Crystal, System, Functional, Shortest Re-Re internuclear distance in the cluster [Å], Shortest bond length to surface Ta [Å], net Bader charge of the cluster [e], Hirshfeld-partitioned net spin moment on the supported cluster [μB], "E_adh (vs. isolated cluster at its as-adsorbed geometry, positive if bound) [eV]"
"rhenium cluster containing 4 atoms, supported on tantalum(110)", most stable 3D or vertical isomer, r2SCAN+rVV10, 2.36, 2.47, -2.11, 0.9, 16.78